First-principles data

Ru(0001)-(2×2) with 0.25 ML of O in hcp sites, surface Ru atom (bonded to 9 Ru, and to N of the adsorbate; 1.2 Å below the adsorbate-free surface's top heavy atom) beside intact adsorbed benzotriazole, at a coverage of 0.99/nm² by PBEsol ΔSCF on r2SCAN+rVV10 geometries (remark: its lab check passed, but had no case like this) → binding energy of the Ru 3d5/2 photoemission line (zero at the Fermi level, calibrated using one measured line) 279.76 eV, XPS chemical shift of Ru 3d5/2 from the substrate component -0.23 eV